DFT results

LDA predicts that CdCu2ZnO4 (Pmm2) (on the lattice of MgCu2ZnO4) has a DOS within ~0.2 eV of E_F of 0.352 states/eV per atom.
PBEsol gives Al6CoRu4Fe (Amm2, #38) (remark: not the ground state) a cell volume per atom of 13 Å^3/atom.
HSE12s predicts that ZrVCu2Sn4 (P4mm) (on the lattice of ZrVCu2Ge4) has a DOS within ~0.2 eV of E_F of 0.143 states/eV per atom.
r²SCAN gives Ag5La (F-43m, #216) a DOS within ~0.2 eV of E_F of 0.537 states/eV per atom.
r2SCAN+D4 gives ZnCuCsSe2 (Cmme, #67) (remark: doubtful) a hole effective mass (harmonic mean over directions) of 1.337 mₑ.
TM gives AuSrAs (P-6m2, #187) (-1.2% biaxial strain parallel to (0001)) a cell volume per atom of 24 Å^3/atom.
PBEsol gives SrLa2Se2F4 (I4/mmm) (on the lattice of SrLa2S2F4) a Hill shear modulus of 50.57 GPa, a polycrystalline Young's modulus (Hill) of 131.6 GPa, an elastic constant C11 of 176.3 GPa, an elastic constant C12 of 76.67 GPa and an elastic constant C13 of 83.96 GPa.
HSE06 gives Ni5Co2Sn (I4/mmm) a net magnetization of 0.8 μB per atom.